Simulation summary

Formula; System; Functional; Remark; Result
amorphous InGaZnO4 generated with a cooling rate of 270 K/ps; O atom (bonded to 1 In and 2 Ga at 1.78 to 2.11 Å), non-defective cell, melt-quench realization 5; r²SCAN with semicore states; "such values missed their lab check; a learned potential made the glass"; ¹⁷O quadrupolar coupling constant C_Q 5.31 MHz
amorphous In-Ga-Zn oxide (In:Ga:Zn = 3:1:2); O atom (bonded to 2 In and 1 Ga at 1.86 to 2.23 Å), defect-free, quenched sample 2; r²SCAN; "such values missed their lab check; a learned potential made the glass"; "¹⁷O quadrupolar coupling constant C_Q 6.77 MHz; quadrupolar asymmetry 0.45"